Simulation summary

HfO6V2 [C2/m]
functional: hybrid DFT (HSE06)
E_form: -2.9 eV/atom

CsGaSb4Se12Si2 [I-42d]
functional: r2SCAN+rVV10
E_form: -0.5 eV/atom

BaRu2Zn9 [I41/amd]
functional: r2SCANh
E_form: -0.2 eV/atom

BiAlO4 [I41md]
functional: DFT (r2SCAN)
E_form: -1.8 eV/atom

CsNa2Si17 [Fd-3m]
functional: DFT (r2SCAN)
E_form: -0.1 eV/atom

K6Nb5V5O28 [Cm]
functional: DFT (r2SCAN)
E_form: -2.7 eV/atom

Ge4O9Sr [P321]
functional: DFT (r2SCAN)
E_form: -2.1 eV/atom

O9Pb3V2 [P2_1/m]
functional: r2SCAN+U
E_form: -1.8 eV/atom

Cu3SeBr2 [Imm2]
functional: DFT (r2SCAN)
E_form: -0.3 eV/atom

K2N5O4Zr6 [C2/m]
functional: DFT (r2SCAN)
E_form: -2.3 eV/atom

Ba2CaSnTe4 [Ama2]
functional: hybrid DFT (HSE06)
E_form: -1.5 eV/atom

Ge3O10Ru2 [Cmmm]
functional: DFT (r2SCAN)
E_form: -1.5 eV/atom